DFT results

1. Al3N2As (P63mc), neutral Al vacancy (next to 1 N), 48-atom cell, from the pure elements: HSE (remark: doubtful: it includes the strain energy of another functional's geometry) formation enthalpy -1.22 eV
2. Ga2PAs, (110) film, about 10 Å thick, with N for the outermost As: HSE (remark: doubtful: the cells may differ in a second way, such as a distortion that only some of them made, so their differences needn't come from the stated change) valence band maximum below the vacuum level 4.94 eV
3. tetragonal PtSrAs (I4_1md, #109): GGA-PBEsol E_f -1.02 eV atom⁻¹
4. tetragonal In2CuAsS2 (I-4m2, #119), (100) face, 10.2 Å thick film: GGA-PBEsol vacuum work function 4.49 eV
5. tetragonal Zn4CaSi3 (P4/mmm, #123), neutral antisite zinc on the silicon sublattice (Zn_Si) (5-fold site), periodic cell with 32 atoms: r²SCAN near-Fermi-level density of states (DOS, window half-width ≈ 0.4 eV) 0.207 states/eV per atom
6. tetragonal Ir2ZrHfSb2 (P-42m, #111): PET-OMat-S (machine-learned potential) E_f -0.69 eV atom⁻¹
7. HfRu2FeC (P4/mmm), neutral Hf vacancy, 30-atom cell: HISS near-Fermi-level density of states (DOS, window half-width ≈ 0.4 eV) 0.232 states/eV per atom, near-EF spin polarization -37.08 %, net magnetic moment of the simulation cell (spin only) 16.56 Bohr magnetons, maximum local spin moment 2.602 Bohr magnetons
8. MgZnSe2 (I-42d), (110) surface, 4.1 Å film: r²SCAN surface formation energy 0.40 J/m^2
9. monoclinic In3BiSe6 (P2_1/m, #11), (010) face, 6.2 Å thick film: GGA-PBEsol electron affinity 4.75 eV
10. monoclinic ZnCd3STe2Se (Pm, #6): HSE mh* (harmonic average over directions) 0.251 m₀, energy relative to the composition-weighted average of Cd3ZnSTe3 and Cd3ZnSSe3 in their Amm2 forms 19.47 meV/atom
11. tetragonal In2Ni2Rh4BC (I4/mmm, #139): PET-OMat-S (machine-learned potential) G_VRH 66.20 GPa, Young's modulus (Voigt–Reuss–Hill average) 177.7 GPa, Γ-point frequency of the computational cell's topmost phonon branch 674.1 1/cm, energy relative to the composition-weighted average of Rh2NiInB and Rh2NiInC in their P4/mmm forms -5.192 meV/atom, νH 0.342, polycrystalline longitudinal sound velocity 5.325 km/s
12. CoCu3Al4 (P4/mmm): r²SCAN E_f -0.30 eV atom⁻¹
13. orthorhombic Ni2CoMoSi5 (Imm2, #44): MS1 near-Fermi-level density of states (DOS, window half-width ≈ 0.2 eV) 0.483 states/eV per atom
14. Pt4HfS2Se8, isolated sheet: GGA-PBEsol theoretical largest eigenvalue gap in the neighborhood of the Fermi level 0.804 eV, theoretical energy gap between occupied and unoccupied states 0.804 eV
15. monoclinic Cu3YP2 (C2/m, #12): GGA-PBEsol smallest interatomic separation 2.284 Å
16. orthorhombic dimolybdenum carbide (Mo2C) (Pnnm, #58), neutral vacancy on the molybdenum sublattice (V_Mo), periodic cell with 24 atoms: vdW-DF2 (remark: doubtful: the average over energy may be far from the value at the Fermi level itself, and can even change the other way) near-Fermi-level density of states (DOS, window half-width ≈ 0.4 eV) 0.597 states/eV per atom
17. Au13Ag3 (Amm2), neutral Ag vacancy (next to 2 Ag and 10 Au), 32-atom cell: HSE near-Fermi-level density of states (DOS, window half-width ≈ 0.4 eV) 0.226 states/eV per atom
18. CaCo4In6 (I-42m), (001) surface, 14.3 Å film: HSE theoretical energy gap 0.00 eV
19. orthorhombic AuBa (Pnma, #62), (100) face, 16.5 Å thick film: optB88-vdW vacuum work function 2.26 eV
20. Fe3Co2Pt4Ni (Pmm2): GGA-PBEsol lowest ω_opt(Γ) (< 0 if imaginary) 45.45 1/cm
21. trigonal AlK2F6 (P-3m1, #164), (11-20) face, 11.2 Å thick film: r²SCAN average nearest-neighbour interatomic distance 1.993 Å, height difference between the highest and lowest nuclei in the film 10.72 Å, smallest interatomic separation 1.786 Å
22. tetragonal SnPt6Ti (P4/mmm, #123), neutral vacancy on the titanium sublattice (V_Ti), 32-atom supercell, elemental reference states: PET-OMat-S (machine-learned potential) formation enthalpy 3.73 eV
23. tetragonal In3Ti (I4/mmm, #139), (100) face, 8.3 Å thick film: PET-OMAD-S (machine-learned potential) surface formation energy 1.05 J/m^2
24. orthorhombic FeTlBr3 (Pnma, #62), (001) face, 22.6 Å thick film: r²SCAN maximum local spin moment 3.593 Bohr magnetons
25. Cs2ThI6, (111) film, about 14 Å thick (on the ordered crystal's own axes): HSE12 valence band maximum below the vacuum level 6.69 eV
26. monoclinic W2TiHfAs4 (Cm, #8): MGGAC near-Fermi-level density of states (DOS, window half-width ≈ 0.4 eV) 0.376 states/eV per atom
27. CuAlSeTe (Cc), (010) surface, 16.3 Å film: HSE electron affinity 3.67 eV
28. monoclinic W3MoZr4Si4 (C2/m, #12): GGA-PBEsol E_f -0.64 eV atom⁻¹
29. CaPtGe (P-62m), (10-10) surface, 6.1 Å film: r²SCAN near-Fermi-level density of states (DOS, window half-width ≈ 0.2 eV) 0.419 states/eV per atom
30. monoclinic Ga6N3P2As (Pm, #6), substitutional boron on the gallium site (B_Ga) (site 4 of 6), substitution level 1/12: HSE03 near-Fermi-level density of states (DOS, window half-width ≈ 0.4 eV) 0.022 states/eV per atom
31. hexagonal AuNb2C (P6_3/mmc, #194), substitutional nitrogen on the carbon site (N_C), substitution level 1/8: GGA-PBEsol energy of substitution -1.17 eV
32. trigonal SrRa2Po3 (P-3m1, #164), (10-10) face, 8.7 Å thick film: HISS valence band maximum below the vacuum level 4.80 eV